Crystal	Space group	Case	Theory	Remark	Result	experiment
CoPt2	I41/amd	double counting: fixed, kelvin: 600	r2SCAN+DMFT at 600 K with a fixed double counting, paramagnetic	-	paramagnet's gap by DMFT 0.0 eV	-
YZr2N3	#139	Be_i center	r²SCAN	-	binding energy of one added Be atom -4.14 eV; volume that one added Be atom takes up 8.3 Å³; change of the cell's net moment with one Be atom added 0.00 μB	-
NbIn	#139	-	r2SCAN+rVV10	-	net moment 0.00 μB per atom	-
(221)-oriented FeRu surface	#221	-	r²SCAN	-	surface energy 2.80 J/m²	-
Zr3TiO8	#121	Cd_i center	r2SCAN, against HSE06's band edges	-	defect's donor level, below the conduction-band bottom 0.36 eV; defect's deepest level, from the nearer band edge 1.09 eV	-
(10-10)-oriented Sc6IrSb2 surface	#189	-	r2SCAN+rVV10	-	work function 3.36 eV	-
Rh5Al2Si	#55	-	r2SCAN, from the Fermi surface	-	mean plasma frequency 2.68 eV	-
SrAg2SiSe4	#23	-	r2SCAN+rVV10	-	net moment 0.00 μB per atom	-
Y2Rh2In	Immm	-	r²SCAN	-	bulk modulus 109 GPa	-
SmPdAl	Pnma	-	r²SCAN	-	volume 20.5 Å³ per atom	-
Sr7ZrSi6O21	#148	-	r²SCAN	-	net moment 0.00 μB per atom	-
Ti2NbGe2	P4/mbm	-	r²SCAN	-	net moment 0.00 μB per atom	-
Pd7Se2	#14	-	r²SCAN	-	density 10.54 g/cm³; energy above competing phases 17 meV/atom; cohesive energy 3.92 eV/atom; states at Fermi level 0.47 per eV per atom	-
(10-11)-oriented La3BeAlS7 surface	#173	-	r²SCAN	may be polar	surface energy 0.66 J/m²	-
dysprosium sesquioxide	#164	-	r²SCAN	-	density 9.21 g/cm³; energy above competing phases 44 meV/atom	Dy2O3 (Ia-3): density = 8.16 g/cm³
Li6Nb2O7	#2	-	r²SCAN	-	bulk modulus 103 GPa	-